Simulation summary

r2SCAN predicts that an In atom (bonded to 6 O; 2.67 Å from the defect) at an O vacancy holding two H (charge +2; as one H on metal and a hydroxyl; the missing O was bonded to 3 In; nearest metals In at 2.0 Å, In at 2.3 Å, In at 2.7 Å, Zn at 2.8 Å and In at 3.5 Å) in a-InZnO (In:Zn = 5:1) (remark: such values missed their lab check, which had only other elements; a learned potential made the glass) has a quadrupole coupling C_Q of ¹¹⁵In of -274 MHz and a field-gradient asymmetry η of 0.36.
r2SCAN gives an In atom (bonded to 5 O at 2.04 to 2.22 Å) in amorphous In-Zn oxide (In:Zn = 2:1) (defect-free, quenched sample 8) (remark: such values missed their lab check, which had only other elements; a learned potential made the glass; the sign means little, as η is near 1) a quadrupole coupling C_Q of ¹¹⁵In of 148 MHz and a field-gradient asymmetry η of 0.98.